First-principles data

formula, symmetry, functional, result
La2YIn3Te6, C2/m, HSE06, "theoretical smallest direct band-gap energy Eg,dir 1.23 eV; theoretical E_gap with SO coupling 0.41 eV; theoretical minimum direct band gap with spin-orbit coupling 1.16 eV"
Rb8Co3O8, C2/m, HSE06, "theoretical smallest direct band-gap energy Eg,dir 3.40 eV"
CoPO4, Pnma, GW (G0W0 from r2SCAN), "theoretical smallest direct band-gap energy Eg,dir 2.01 eV; theoretical E_gap with SO coupling 1.97 eV; QP renormalization factor Z_VBM 0.60; quasiparticle residue at the bottom of the conduction band 0.58"
gudmundite (FeSbS), -, GW (G0W0 from r2SCAN), "theoretical smallest direct band-gap energy Eg,dir 0.97 eV; QP renormalization factor Z_VBM 0.67; quasiparticle residue at the bottom of the conduction band 0.69; theoretical E_gap with SO coupling 0.90 eV; theoretical minimum direct band gap with spin-orbit coupling 0.97 eV"
Fr3OsH7, Fmm2, r2SCAN, "theoretical smallest direct band-gap energy Eg,dir 2.25 eV; theoretical E_gap with SO coupling 2.18 eV; theoretical minimum direct band gap with spin-orbit coupling 2.18 eV"
ZnCoGeO4, Cmcm, r2SCAN+U, "theoretical smallest direct band-gap energy Eg,dir 2.06 eV"
HfCrRuGa, F-43m, HSE06, "theoretical smallest direct band-gap energy Eg,dir 0.21 eV"
TlPbIn2Br6, R3, HSE06, "theoretical smallest direct band-gap energy Eg,dir 0.73 eV"
LiAgCaBr4, Imma, HSE06, "theoretical smallest direct band-gap energy Eg,dir 4.30 eV; theoretical E_gap with SO coupling 4.24 eV"
zircon GdVO4, -, HSE06, "theoretical smallest direct band-gap energy Eg,dir 4.52 eV"
CsKMoSe4, P2_1/m, HSE06, "theoretical smallest direct band-gap energy Eg,dir 1.82 eV; theoretical E_gap with SO coupling 1.76 eV"
Sr2Cu2TeO6Br2, P21/c, HSE06, "theoretical smallest direct band-gap energy Eg,dir 3.91 eV; theoretical E_gap with SO coupling 3.80 eV"